Simulation summary

N on C's site with added H near the interface of nitrided SiO2 on the polar faces of 4H-SiC, interface 1, nitrided SiO2 against the Si face ((0001)) of 4H-SiC, 1.4 Å into the 4H-SiC / HISS (remark: one site in one model; shallow levels aren't counted; its depth differs with its charge) / lowest-formation-energy charge state with the Fermi level at the valence band edge of 4H-SiC: 2 e / stable charge state for EF at the 4H-SiC conduction band minimum: -1 e